DFT (r2SCAN) predicts that a Zn atom (bonded to 5 O; 4.00 Å from the defect) at interstitial H (charge -1; as H on metal; nearest metals In at 2.0 Å, In at 2.0 Å, Zn at 2.4 Å, Zn at 2.9 Å and In at 3.1 Å) in a-InGaZnO4 at a low density of 5.53 g/cm³ (remark: not checked against measurements; a learned potential made the glass; usually not the lowest form at this charge; without the cell's charged background, about 0.2 eV higher per unit of positive charge; with the core hole its sign may differ) has an initial-state Zn 1s binding-energy shift (relative to its element's mean in the defect-free film) of 0.00 eV and an initial-state Zn 1s binding-energy shift (relative to the same atom without the defect) of 0.00 eV.